DFT results

Formula; Space group; lab value; Theory; Result
SnS4; P-1; -; r2SCAN+rVV10; "ρ 3.31 g/cm³; energy above the lowest-energy combination of other phases 21 meV per atom; E_coh per atom 3.45 eV per atom"
KOH; I4/m; "KOH (P21/m): cohesive energy 980.82 kJ/mol (enthalpy of atomisation at 298 K); KOH (α, P21/m): density 2.12 g/cm³ (298 K)"; DFT-PBE; "ρ 2.27 g/cm³; energy above the lowest-energy combination of other phases 41 meV per atom; E_coh per atom 3.37 eV per atom"
SbN; Pmn21; -; r2SCAN+rVV10; "ρ 5.99 g/cm³; E_coh per atom 3.49 eV per atom"
TaVCoB5; R-3m; -; DFT-r2SCAN; "ρ 8.53 g/cm³; energy above the lowest-energy combination of other phases 77 meV per atom; E_coh per atom 6.62 eV per atom; total DOS at the Fermi energy 0.35 per eV per atom"
rock-salt barium monotelluride; -; density 5.13 g/cm³ (298 K), cohesive energy 707 kJ/mol, or 3.66 eV per atom (heats of formation); DFT-PBE; "ρ 4.99 g/cm³; energy above the lowest-energy combination of other phases -911 meV per atom; E_coh per atom 3.97 eV per atom"
TiCrGe; I4/mmm; -; DFT-r2SCAN; "ρ 6.27 g/cm³; E_coh per atom 4.46 eV per atom; total DOS at the Fermi energy 0.51 per eV per atom"
EuBe3Al2O7; P1; -; DFT-r2SCAN; "ρ 4.81 g/cm³; energy above the lowest-energy combination of other phases 103 meV per atom; E_coh per atom 6.17 eV per atom"
NiTiO3; R3c; NiTiO3 (hexagonal, R-3): density 5 g/cm³ (298 K); r2SCAN+rVV10; "ρ 5.18 g/cm³; E_coh per atom 6.20 eV per atom"